DFT results

* Co3 Ga1 (space group Fm-3m): r2SCAN slope of ω(P) for the highest-energy phonon 2.7 cm-1/GPa, mode Grüneisen parameter of the highest-frequency phonon 1.98, minimum mode Grüneisen parameter γ_min (ω ≥ 50 cm-1) 1.98, bulk modulus B 183 GPa
* hexagonal Mn5Si3 (space group P63/mcm): r2SCAN slope of ω(P) for the highest-energy phonon 5.0 cm-1/GPa, mode Grüneisen parameter of the highest-frequency phonon 1.69, minimum mode Grüneisen parameter γ_min (ω ≥ 50 cm-1) 0.9, bulk modulus B 149 GPa
* L12 Fe3Pt: r2SCAN slope of ω(P) for the highest-energy phonon 3.1 cm-1/GPa, mode Grüneisen parameter of the highest-frequency phonon 2.11, minimum mode Grüneisen parameter γ_min (ω ≥ 50 cm-1) 2.11, bulk modulus B 190 GPa
* B4 Nb3 (space group Immm): r2SCAN slope of ω(P) for the highest-energy phonon 4.3 cm-1/GPa, mode Grüneisen parameter of the highest-frequency phonon 1.65, minimum mode Grüneisen parameter γ_min (ω ≥ 50 cm-1) 1.25, bulk modulus B 283 GPa
* Ni5 Sc1 (space group P6/mmm): r2SCAN slope of ω(P) for the highest-energy phonon 4.5 cm-1/GPa, mode Grüneisen parameter of the highest-frequency phonon 2.16, minimum mode Grüneisen parameter γ_min (ω ≥ 50 cm-1) -3.9, bulk modulus B 177 GPa
* O6 Sc1 Sn1 Ta1 (space group P42nm): r2SCAN slope of ω(P) for the highest-energy phonon 5.0 cm-1/GPa, mode Grüneisen parameter of the highest-frequency phonon 1.27, minimum mode Grüneisen parameter γ_min (ω ≥ 50 cm-1) -6.2, bulk modulus B 209 GPa
* Rb1 S2 Tm1 (space group R-3m): r2SCAN+rVV10 slope of ω(P) for the highest-energy phonon 5.6 cm-1/GPa, mode Grüneisen parameter of the highest-frequency phonon 1.01, minimum mode Grüneisen parameter γ_min (ω ≥ 50 cm-1) 1.01, bulk modulus B 51 GPa
* Al4 O8 Ti1 (space group C2/m): r2SCAN slope of ω(P) for the highest-energy phonon 4.6 cm-1/GPa, mode Grüneisen parameter of the highest-frequency phonon 0.91, minimum mode Grüneisen parameter γ_min (ω ≥ 50 cm-1) -0.71, bulk modulus B 178 GPa